Simulation summary

Crystal & Space group & Case & Method & Remark & Result \\
\hline
gaseous SiH(NH2)3 & - & - & ωB97X-D3(BJ) & - & magnitude of the dipole moment 1.11 D \\
I atom elimination from MoOClI upon gas-phase electron capture to leave the MoOCl⁻ anion & - & - & B2GP-PLYP-D3(BJ)//ωB97X-D3(BJ) & not checked against measurements; a ground state's spin is unsure & thermochemical reaction threshold ΔE(0 K) 1.78 eV \\
Ti$_{3}$AlC(001)–amorphous HfO$_{2}$–Ti$_{3}$AlC(001) junction & - & Al atom (bonded to 8 Ti at 2.65 to 2.92 Å; in the electrode's outer plane) in a stack & LAK ΔSCF on r²SCAN geometries & atoms' shifts narrowly missed their lab check; one small model of the interface; the stack's own moments are left out & Al 2p core-level binding energy referenced to E$_{F}$ and calibrated against one experimental peak 71.74 eV \\
Ge(100)-(2×1) with one OH and one H coadsorbed on each dimer in a non-alternating arrangement along the row & - & surface Ge atom (bonded to 4 Ge; 2.9 Å below the surface's top heavy atom; one of 8 alike) & r²SCAN on r²SCAN+rVV10 geometries & - & Bader charge on Ge in the ground state -0.05 e; Bader atomic charge q(Ge) in the core-hole final state, hole charge counted -0.39 e; peak-to-peak variation of the initial-state germanium 3d5/2 shift among like atoms 0.06 eV \\
polar o-phase of Hf$_{0.5}$Zr$_{0.5}$O$_{2}$ (space group Pca2_1) doped with W at 12.5% of cation sites and charge-balanced by vacancies on 6.25% of cation sites & - & fully relaxed, one Zr$_{14}$Hf$_{12}$W$_{4}$O$_{64}$ special quasirandom structure (SQS), single-domain, x_1 along the long axis and x_3 along P, with P referenced to fluorite & DFT-HSE06 & not checked against measurements; the polar phase is strongly distorted & elastic tensor component C$_{11}$ 160 GPa; elastic tensor component C$_{22}$ 291 GPa; elastic tensor component C$_{33}$ 271 GPa; elastic tensor component C$_{23}$ 102 GPa; elastic tensor component C$_{13}$ 26 GPa; elastic tensor component C$_{12}$ 86 GPa \\
amorphous InGaZnO_x (In/Ga/Zn molar ratio 2/1/2) & - & Zn atom (bonded to 4 O; 3.54 Å from the defect) at an O vacancy holding one H (charge +1; as H on metal; the missing O was bonded to 1 In, 1 Ga and 2 Zn; nearest metals Zn at 2.0 Å, Zn at 2.0 Å, Ga at 2.2 Å, In at 2.9 Å and Zn at 3.1 Å) & DFT-r2SCAN & not checked against measurements; a learned potential made the glass; includes a lasting rearrangement of the glass; without the cell's charged background, about 0.2 eV higher per unit of positive charge; with the core hole its sign may differ & initial-state Zn 1s core-level shift (CLS) from the mean Zn binding energy in the defect-free film 0.52 eV; Zn 1s binding energy shift without final-state effects, relative to the same atom in the absence of the defect 0.22 eV \\
the gas-phase dissociation Ga(iPr)3⁺ → Ga(iPr)2 + iPr⁺ & - & - & ωB97M-V//ωB97X-D3(BJ) & not checked against measurements & E$_{diss}$ at 0 K 2.54 eV \\
the gas-phase reaction Cu(acac)2 → Cu(acac)(CH3) + CH3C(O)CHCO & - & acac: acetylacetonate & optB88-vdW//PBE0-D3(BJ) & not checked against measurements & heat of reaction, ΔH, at 298 K 231.9 kJ/mol \\
polar orthorhombic (Pca21) ZrO2 with Ge on 6.25% of the cation sites & - & stress-free, one quasi-random Zr30Ge2O64 cell, single domain, axis 1 the long one and 3 along the polarization as counted from fluorite & DFT-r2SCAN & not checked against measurements & d$_{33}$ -2.0 pm/V; d$_{31}$ -7.3 pm/V; d$_{32}$ -2.7 pm/V; d$_{15}$ -8.7 pm/V; d$_{24}$ 14.2 pm/V; effective d33,f of a film clamped by its substrate, along c -4.59 pm/V \\
Si(111), with one H on each top Si atom & - & etch step (*Si)GeCl3 + HF(g) → *SiH + GeCl3F(g) (HF breaking the last Ge-Si back bond), 1.15 nm² cell & HSE06-D3(BJ)//r²SCAN+rVV10 & r2SCAN+rVV10 missed its lab check on barriers & E(TS) − E(adsorbed state) 2.53 eV; energy of the transition state relative to the isolated reactants 2.31 eV; energy barrier of the back reaction from the adsorbed products 2.02 eV \\
otherwise clean Si(001)-2×1 & - & reaction H* + H* → H2(g) (recombinative desorption) at the two atoms of one dimer (Si-H and Ge-H), 2.36 nm² cell & transition-state theory on r²SCAN+rVV10 & this method missed its lab check on barriers; a higher saddle may lie on the way; other bonds change too; the surface rearranged as it relaxed & decadic logarithm of the kinetic constant for passing over the barrier, k in s⁻¹, at 400 °C -1.2; decadic logarithm of the kinetic constant for passing over the barrier, k in s⁻¹, at 600 °C 2.2; decadic logarithm of the kinetic constant for passing over the barrier, k in s⁻¹, at 800 °C 4.3; decadic logarithm of the kinetic constant for passing over the barrier, k in s⁻¹, at 1000 °C 5.8 \\
an O vacancy with 2 N in place of 2 O beside it near the interface of amorphous Al2O3 on amorphous InGaZnO4 & - & 0.2 Å into the amorphous InGaZnO4 from interface 1 & DFT-HSE06 & one site in one model & net magnetic moment (spin only) in charge state -2 0.00 μ_B \\
gold adatom on rhodium (111) & - & unreacted with the surface & RPBE & the same calculation in r2SCAN+rVV10 missed its lab check & binding energy relative to the free atom (positive = bound) 2.45 eV \\
gas-phase dissociation WO2H(OiPr) → WO2(OiPr) + H & - & - & PBE0-D3(BJ)//ωB97X-D3(BJ) & not checked against measurements & bond dissociation energy D_0 3.36 eV \\
amorphous InGaZnO_x (In/Ga/Zn molar ratio 2/1/3) & - & O atom (neighbours Zn at 1.86 Å (which has 3 O), In at 2.15 Å (6 O), In at 2.17 Å (6 O), In at 2.31 Å (5 O); 2.54 Å from the defect) at an O vacancy (charge 0; the missing O was bonded to 2 In, 1 Ga and 1 Zn; nearest metals Ga at 1.7 Å, In at 2.1 Å, In at 2.4 Å, Zn at 2.7 Å and Zn at 2.9 Å) & r²SCAN ΔSCF & not checked against measurements; a learned potential made the glass; it may ionize in a larger cell & ΔBE(O 1s) relative to the O mean in the defect-free film 0.28 eV \\
the reactant complex of the gas-phase ligand exchange MoF6 + AlCl3 → MoClF5 + AlCl2F & - & singlet & PBE0-D3(BJ)//ωB97X-D3(BJ) & not checked against measurements & ΔH(298 K) relative to separated reactants -39.8 kJ/mol \\
a-HfO$_{2}$ with an OH site density of 6.7 sites/nm² & - & reaction O-H* + Hf(MeCp)2Me(OMe) → O-Hf(MeCp)2(OMe)* + CH4 (Hf(MeCp)2Me(OMe) = methoxo(methyl)bis(methylcyclopentadienyl)hafnium) at a full inhibitor layer of acetylacetone (enol) (bound by Hacac + OH* → C5H7O2* + H2O; 3.3 per nm²), less one molecule per cell,, 1.19 nm² periodic slab, gas held at 10 Pa & transition-state theory on ωB97M-V//r²SCAN+rVV10 & not checked against measurements; an unconfirmed saddle; one patch of a glass that a learned potential made; the separated products may be too high; with estimated vibrations & lg(r$_{net}$ / s⁻¹) per site, competing pathways excluded, T = 150 °C -18.9; lg(r$_{net}$ / s⁻¹) per site, competing pathways excluded, T = 250 °C -16.2; lg(r$_{net}$ / s⁻¹) per site, competing pathways excluded, T = 350 °C -14.4 \\
gas-phase dissociative ionization e⁻ + GaMe(iPr) → GaMe + iPr⁺ + 2 e⁻ & - & - & r²SCAN-D4//ωB97X-D3(BJ) & not checked against measurements & thermochemical reaction threshold ΔE(0 K) 8.43 eV \\
LiAl & Fd$\bar{3}$m & vacancies created by randomly removing Li atoms, 6.2 defects per 100 lattice sites, i.e. 12% of the Li sublattice & LDA on PBEsol geometries & - & density of states at the Fermi level 0.14 states/(eV atom) \\
amorphous In-Ga oxide (In:Ga = 3:1) & - & O atom (bonded to 2 In and 1 Ga at 1.83 to 2.07 Å), defect-free, quenched sample 4 & DFT-r2SCAN & such values missed their lab check; a learned potential made the glass & C_Q(¹⁷O) 5.57 MHz; asymmetry parameter of the nuclear quadrupole interaction 0.35 \\
gas-phase reaction CH3CCH → CH2CCH + H & - & - & rev-vdW-DF2//PBE0-D3(BJ) & - & heat of reaction, ΔH, at 298 K 367.6 kJ/mol \\
PdAl & P2$_{1}$3 & interstitial Cl (Cl$_\text{i}$) & RPBE & not checked against measurements; a host atom left its site as it relaxed; may not be converged with the cell's size & formation energy relative to the most stable Cl site in the extreme Pd-rich limit, where a native defect has zero formation energy 2.93 eV; formation energy relative to the most stable Cl site in the extreme Al-rich limit, where a native defect has zero formation energy 2.80 eV; E$_{f}$ − E$_{f}$,min for Cl sites at mid-range chemical potentials 2.20 eV \\
a-In-Ga-O (In:Ga = 1:2) containing an O_i defect & - & peroxo site, q = 0 geometry: d(O–Ga) = 1.95 Å, d(O–In) = 2.18 Å, d(O′–In) = 2.14 and 2.15 Å, E$_{F}$ = E$_{C}$, vs. ½O$_{2}$ & HSE06 (relaxed in HSE06) & a learned potential made the glass; not checked against measurements, and a related check on crystals missed; one site in one model; includes a lasting rearrangement of the glass & formation energy of the defect in the -1 charge state 0.30 eV \\
vapor-phase Sb(OH)$_{2}$ splitting into neutral Sb(OH) and OH fragments & - & - & r²SCAN-D4//ωB97X-D3(BJ) & not checked against measurements & bond dissociation energy D_0 3.33 eV \\